DFT results

compound	case	method	breaking Rh-C bond distance at the TS [Å]	transition-state imaginary-mode wavenumber with immobile slab atoms, sign dropped [1/cm]	net Bader charge of the adsorbate at the transition state [e]	ZPE correction to the forward barrier [eV]
RhCl(CO)2* → RhCl(CO)* + CO* on Rh(111) precovered with 9.9 Si atoms/nm²	1.01 nm² surface supercell	rev-vdW-DF2	2.85	44	-1.81	-0.04